Compound & Space group & System & Functional & Result & measured \\
\hline
ordered BaMg₀.₂₅Cd₀.₇₅ & Im-3m & - & linear response in PBEsol & electron-phonon coupling strength 0.43 & - \\
MgBe₂Cl₆ & C222 & - & r²SCAN+rVV10 & volume per atom 22.0 Å^3/atom & - \\
Ba₅Ca₃Nb₉O₂₇ & Cm & - & r2SCAN meta-GGA & ρ 5.52 g cm⁻³; ΔE vs. competing phases 73 meV per atom; energy of cohesion 6.49 eV per atom; density of states at the Fermi energy 0.04 per eV per atom & - \\
RbKI₃ & Cm & - & r²SCAN+rVV10 & volume per atom 46.7 Å^3/atom & - \\
Na₃TcO₂N₂ & Fmm2 & - & r²SCAN+rVV10 & formation enthalpy -1.08 eV per atom & - \\
Li2Zn2In3P5 & I-4m2 & - & r²SCAN+rVV10 & volume per atom 20.4 Å^3/atom & - \\
WO₃ (tungstic oxide) & R3 & - & at 0 K, r²SCAN & largest component of the clamped Pockels tensor 55.76 pm/V; max. n³r^S 678.1 pm/V; constant-strain n³r normalised by the permittivity along the field for the most favourable direction 21.32 pm/V & - \\
HNO₃ & Cmc2₁ & - & BSE on r²SCAN & N K-edge XLD 21.677 Mb; BSE depth of the lowest-energy N K-edge XAS peak below the CBM 7.2 eV & - \\
Mo₂CH & I4₁/amd & - & DFT (PBEsol) & logarithmically averaged phonon energy ħω_log 25.9 meV; intrinsic London penetration depth 54 nm; clean-limit coherence length 30 nm; superconducting gap anisotropy on the Fermi surface 43 %; λ × mean-squared phonon energy 1319 meV² & - \\
CsGe₂Br₅ & P2₁/m & - & HSE06+D3 & calculated bandgap energy 2.73 eV & - \\
YAgSe₂ & I4₁/amd & - & HSE06 hybrid DFT & net magnetization 0.00 μB per atom & - \\
LaIrP & I4₁md & compare: structure & DFT (PBE) & electronic band gap at the PBE level 0.00 eV & band gap = 0 eV (a metal, no gap) \\